Computed values

| Formula | Symmetry | Functional | Result |
|---|---|---|---|
| calcium gold antimonide Ca₅Au₂Sb₅ | C2/m | r2SCAN+rVV10 | gold electric field gradient (Vzz) 34.3 ×10²¹ V/m²; η of the EFG at Au 0.05; absolute value of the nuclear quadrupole coupling constant of gold 453 MHz; highest Au NQR frequency 227 MHz |
| yttrium gold germanide YAuGe | P6̄2m | DFT (r2SCAN) | gold electric field gradient (Vzz) -9.57 ×10²¹ V/m²; η of the EFG at Au 0.56; absolute value of the nuclear quadrupole coupling constant of gold 127 MHz; highest Au NQR frequency 66.5 MHz |
| silver gold telluride Ag₃AuTe₂ | I4₁32 | DFT (r2SCAN) | gold electric field gradient (Vzz) -38.0 ×10²¹ V/m²; η of the EFG at Au 0.00; absolute value of the nuclear quadrupole coupling constant of gold 502 MHz; highest Au NQR frequency 251 MHz |
| Sc3OsAl3Si2 | P-62m | DFT (r2SCAN) | osmium electric field gradient (Vzz) -1.07 ×10²¹ V/m²; η of the EFG at Os 0.00 |